Simulation summary

[DD-RSH-CAM] HfZrO4 (Cmmm), K on Zr's site: distance from the K atom to its nearest neighbour, O (charge -3) = 2.35 Å, displacement of the K atom from the lattice site (charge -3) = 0.01 Å